DFT (r2SCAN) predicts that Hf₃NiSi₃ (No. 12) has a reflectance at 450 nm of 44 %, a reflectance at 550 nm of 49 %, a reflectance at 633 nm of 50 % and a reflectance at 650 nm of 51 %.